Computed values

Q: What does diffusion Monte Carlo on cohesion (with LDA's fixed nodes) give for monoclinic NaSbP2S6 in #4?
A: The diffusion Monte Carlo cohesive energy is 3.32 eV per atom.

Task: estimate the diffusion Monte Carlo on cohesion (with LDA's fixed nodes) result for zircon-type ScAsO4 in #141.
Answer: diffusion Monte Carlo cohesive energy 5.59 eV per atom

Task: estimate the diffusion Monte Carlo on cohesion (with LDA's fixed nodes) result for orthorhombic BaCaMgP2 in #36.
Answer: diffusion Monte Carlo cohesive energy 3.60 eV per atom

Task: estimate the diffusion Monte Carlo on cohesion (with LDA's fixed nodes) result for monoclinic ZrSeS in #11.
Answer: diffusion Monte Carlo cohesive energy 5.484 eV per atom

Task: estimate the diffusion Monte Carlo on cohesion (with LDA's fixed nodes) result for tetragonal RbNaS in #129.
Answer: diffusion Monte Carlo cohesive energy 2.92 eV per atom

Experimentally, P (phase not stated) has a cohesive energy of 75.2 kcal/mol, or 3.26 eV per atom (298 K).
Task: estimate the diffusion Monte Carlo on cohesion (with LDA's fixed nodes) result for white P in #2.
Answer: diffusion Monte Carlo cohesive energy 3.20 eV per atom

Task: estimate the diffusion Monte Carlo on cohesion (with LDA's fixed nodes) result for C6H14N4 in C2/c.
Answer: diffusion Monte Carlo cohesive energy 4.13 eV per atom

Task: estimate the diffusion Monte Carlo on cohesion (with LDA's fixed nodes) result for tetragonal LiAlTe2 in #122.
Answer: diffusion Monte Carlo cohesive energy 3.41 eV per atom

Task: estimate the diffusion Monte Carlo on cohesion (with LDA's fixed nodes) result for orthorhombic CaP2 in #33.
Answer: diffusion Monte Carlo cohesive energy 3.55 eV per atom

Q: What does diffusion Monte Carlo on cohesion (with LDA's fixed nodes) give for double perovskite Ca2ScSbO6?
A: The diffusion Monte Carlo cohesive energy is 5.76 eV per atom.

Q: What does diffusion Monte Carlo on cohesion (with LDA's fixed nodes) give for rhombohedral CsAsF6 in #148?
A: The diffusion Monte Carlo cohesive energy is 3.83 eV per atom.

Q: What does diffusion Monte Carlo on cohesion (with LDA's fixed nodes) give for monoclinic Cs3AlTe3 in #14?
A: The diffusion Monte Carlo cohesive energy is 3.11 eV per atom.

Task: estimate the diffusion Monte Carlo on cohesion (with LDA's fixed nodes) result for rhombohedral As2Te2Se in #166.
Answer: diffusion Monte Carlo cohesive energy 2.61 eV per atom

Task: estimate the diffusion Monte Carlo on cohesion (with LDA's fixed nodes) result for tetragonal BaS3 in #113.
Answer: diffusion Monte Carlo cohesive energy 3.99 eV per atom

Experimentally, TeO2 (P41212) has a cohesive energy of 3.57 eV per atom (heats of formation).
Task: estimate the diffusion Monte Carlo on cohesion (with LDA's fixed nodes) result for alpha-TeO2 in P41212.
Answer: diffusion Monte Carlo cohesive energy 3.53 eV per atom

Q: What does diffusion Monte Carlo on cohesion (with LDA's fixed nodes) give for Li3BO3 in P21/c?
A: The diffusion Monte Carlo cohesive energy is 5.20 eV per atom.

Task: estimate the diffusion Monte Carlo on cohesion (with LDA's fixed nodes) result for rhombohedral Ba2Sr(PO4)2 in #166.
Answer: diffusion Monte Carlo cohesive energy 5.81 eV per atom

Task: estimate the diffusion Monte Carlo on cohesion (with LDA's fixed nodes) result for hexagonal KCa(CO3)F in #187.
Answer: diffusion Monte Carlo cohesive energy 5.39 eV per atom

Q: What does diffusion Monte Carlo on cohesion (with LDA's fixed nodes) give for KIF4 in I4/mcm?
A: The diffusion Monte Carlo cohesive energy is 2.88 eV per atom.

Q: What does diffusion Monte Carlo on cohesion (with LDA's fixed nodes) give for Ca4TeS3 in Pm-3m?
A: The diffusion Monte Carlo cohesive energy is 4.50 eV per atom.

Task: estimate the diffusion Monte Carlo on cohesion (with LDA's fixed nodes) result for olivine-type MgAl2S4.
Answer: diffusion Monte Carlo cohesive energy 4.34 eV per atom

Task: estimate the diffusion Monte Carlo on cohesion (with LDA's fixed nodes) result for orthorhombic BaZrTe3 in #62.
Answer: diffusion Monte Carlo cohesive energy 4.57 eV per atom

Q: What does diffusion Monte Carlo on cohesion (with LDA's fixed nodes) give for trigonal CaBe2P2 in #164?
A: The diffusion Monte Carlo cohesive energy is 3.88 eV per atom.

Q: What does diffusion Monte Carlo on cohesion (with LDA's fixed nodes) give for BaAl(BO3)F2 in P63/m?
A: The diffusion Monte Carlo cohesive energy is 6.15 eV per atom.

Q: What does diffusion Monte Carlo on cohesion (with LDA's fixed nodes) give for K2SrBe2F8 in R-3m?
A: The diffusion Monte Carlo cohesive energy is 4.99 eV per atom.

In the lab, AlP (F-43m) shows a cohesive energy of 198 kcal/mol, or 4.29 eV per atom (zincblende).
Task: estimate the diffusion Monte Carlo on cohesion (with LDA's fixed nodes) result for zinc-blende AlP.
Answer: diffusion Monte Carlo cohesive energy 4.19 eV per atom

Q: What does diffusion Monte Carlo on cohesion (with LDA's fixed nodes) give for P4O7Se in P-1?
A: The diffusion Monte Carlo cohesive energy is 4.59 eV per atom.

Experimentally, Si (Fd-3m) has a cohesive energy of 108 kcal/mol (298 K).
Q: What does diffusion Monte Carlo on cohesion (with LDA's fixed nodes) give for Si?
A: The diffusion Monte Carlo cohesive energy is 4.63 eV per atom.

Task: estimate the diffusion Monte Carlo on cohesion (with LDA's fixed nodes) result for tetragonal Rb2K2OBr2 in #139.
Answer: diffusion Monte Carlo cohesive energy 2.96 eV per atom

Task: estimate the diffusion Monte Carlo on cohesion (with LDA's fixed nodes) result for wurtzite-derived Mg2SbN3 in #36.
Answer: diffusion Monte Carlo cohesive energy 3.97 eV per atom

Task: estimate the diffusion Monte Carlo on cohesion (with LDA's fixed nodes) result for orthorhombic Ba(OH)Br in #62.
Answer: diffusion Monte Carlo cohesive energy 4.35 eV per atom